{"compound": "Ni3Au3InSn5", "space_group": "P3m1", "system": "neutral Au vacancy (site 2 of 3), 36-atom cell", "method": "HSE06", "N(E) within ~0.4 eV of EF [states/eV per atom]": 0.363}
{"compound": "SrRuGe3", "space_group": "P63/mmc", "system": "(11-20) surface, 12.3 Å film", "method": "r²SCAN", "N(E) within ~0.4 eV of EF [states/eV per atom]": 0.444}